Mn<sub>2</sub>Fe<sub>9</sub>Co<sub>5</sub> [#123], V<sub>Mn</sub><sup>0</sup> (site 1 of 2), 32 atoms per supercell
functional: DFT-PBEsol
N(E) within ~0.4 eV of E<sub>F</sub>: 0.891 states/eV per atom
spin polarization near E<sub>F</sub>: -4.24 %
net magnetic moment of the simulation cell (spin only): 66.28 Bohr magnetons
maximum site-projected spin moment: 2.654 Bohr magnetons

diiron silicide [#164], Pt<sub>Si</sub>, substituted fraction x = 1/12
functional: BEEF-vdW
N(E) within ~0.4 eV of E<sub>F</sub>: 0.749 states/eV per atom
spin polarization near E<sub>F</sub>: 20.14 %
net magnetic moment of the simulation cell (spin only): 26.22 Bohr magnetons
maximum site-projected spin moment: 2.529 Bohr magnetons

CoAg [#164]
functional: DFT (LDA)
N(E) within ~0.4 eV of E<sub>F</sub>: 0.997 states/eV per atom
spin polarization near E<sub>F</sub>: -66.36 %
maximum site-projected spin moment: 1.658 Bohr magnetons

VSn<sub>2</sub>PtSe<sub>8</sub> [#10]
functional: DFT (LDA)
N(E) within ~0.4 eV of E<sub>F</sub>: 0.457 states/eV per atom
spin polarization near E<sub>F</sub>: 47.43 %
maximum site-projected spin moment: 1.397 Bohr magnetons

TaIrCoAl [#99], V<sub>Al</sub><sup>0</sup>, 32 atoms per supercell
functional: vdW-DF-cx
N(E) within ~0.4 eV of E<sub>F</sub>: 0.731 states/eV per atom

Nb<sub>6</sub>MnRh [#200]
functional: DFT (LDA)
N(E) within ~0.4 eV of E<sub>F</sub>: 0.960 states/eV per atom

Y2CoNiB2N2 [P-4m2], Cd substituting for Co, 1 in 4
functional: hybrid DFT (HSE06)
N(E) within ~0.4 eV of E<sub>F</sub>: 0.261 states/eV per atom

Mo<sub>3</sub>VS<sub>3</sub>Se<sub>5</sub> [#156], Fe<sub>Mo</sub> (site 1 of 3), substituted fraction x = 1/9
functional: r2SCAN+rVV10
N(E) within ~0.4 eV of E<sub>F</sub>: 0.292 states/eV per atom
spin polarization near E<sub>F</sub>: 22.48 %
net magnetic moment of the simulation cell (spin only): 4.69 Bohr magnetons
maximum site-projected spin moment: 2.028 Bohr magnetons

BaLaPd<sub>2</sub>As<sub>2</sub> [#164]
functional: hybrid DFT (HSE06)
N(E) within ~0.4 eV of E<sub>F</sub>: 0.250 states/eV per atom

Hf<sub>5</sub>TiCo<sub>4</sub>Li<sub>6</sub> [#38]
functional: OFR2
N(E) within ~0.4 eV of E<sub>F</sub>: 0.734 states/eV per atom

beta-tungsten diphosphide, Li<sub>W</sub>, 12.5% Li doping
functional: DFT-PBEsol
N(E) within ~0.4 eV of E<sub>F</sub>: 0.238 states/eV per atom

Rh<sub>2</sub>Zn [#139]
functional: N12
N(E) within ~0.4 eV of E<sub>F</sub>: 1.186 states/eV per atom

Nb4MoCN4 [P3m1, #156], vanadium substituting for niobium (site 2 of 4), 1 in 16
functional: DFT (r2SCAN)
N(E) within ~0.4 eV of E<sub>F</sub>: 0.170 states/eV per atom

Hf4AuSnN2 [P-6m2], neutral Hf-on-Au antisite, 32-atom cell
functional: DFT (r2SCAN)
N(E) within ~0.4 eV of E<sub>F</sub>: 0.411 states/eV per atom

HfTiTe<sub>4</sub> [#164]
functional: r2SCAN+D3(BJ)
N(E) within ~0.4 eV of E<sub>F</sub>: 0.370 states/eV per atom

Sc<sub>3</sub>TlB [#221]
functional: DFT-PBEsol
N(E) within ~0.4 eV of E<sub>F</sub>: 0.993 states/eV per atom

Ca<sub>5</sub>Bi<sub>3</sub> [#193], Ge<sub>Bi</sub>, substituted fraction x = 1/12
functional: DFT (r2SCAN)
N(E) within ~0.4 eV of E<sub>F</sub>: 0.255 states/eV per atom

PdNb<sub>2</sub>Te<sub>6</sub> [#12]
functional: hybrid DFT (HSE06)
N(E) within ~0.4 eV of E<sub>F</sub>: 0.235 states/eV per atom

Ti2MnPt2CuAl2 [P-4m2], neutral Pt vacancy (site 2 of 2), 32-atom cell
functional: hybrid DFT (HSE06)
N(E) within ~0.4 eV of E<sub>F</sub>: 0.278 states/eV per atom

Sc<sub>3</sub>NiZn<sub>2</sub> [#12], Pt<sub>Ni</sub>, substituted fraction x = 1/4
functional: DFT (r2SCAN)
N(E) within ~0.4 eV of E<sub>F</sub>: 0.655 states/eV per atom

Au<sub>5</sub>In [#155]
functional: TM
remark: doubtful
N(E) within ~0.4 eV of E<sub>F</sub>: 0.324 states/eV per atom

NbMn<sub>8</sub>Ru<sub>3</sub> [#156], Nb<sub>Mn</sub><sup>0</sup> (site 1 of 4), 36 atoms per supercell
functional: DFT-PBEsol
N(E) within ~0.4 eV of E<sub>F</sub>: 1.072 states/eV per atom

Ir<sub>7</sub>Rh [#225], Au<sub>Ir</sub> (next to 10 Ir and 2 Rh), substituted fraction x = 1/28
functional: DFT-PBEsol
N(E) within ~0.4 eV of E<sub>F</sub>: 0.985 states/eV per atom

ScCuGe [#189], In<sub>Ge</sub> (next to 6 Cu and 3 Sc), 16.7% In doping
functional: WC
N(E) within ~0.4 eV of E<sub>F</sub>: 0.338 states/eV per atom